Computed values

At the LDA level, KReBr6 [R-3] (-1% biaxial strain in the (0001) plane) shows a DOS within ~0.2 eV of E$_{F}$ of 0.597 states/eV per atom, a spin polarization around the Fermi energy of 96.55 % and a largest atomic spin magnetic moment of 1.435 μ_B. At the r2SCAN level, SnMoS2Se2 [Pm] (at 4 GPa) shows a DOS within ~0.2 eV of E$_{F}$ of 0.332 states/eV per atom.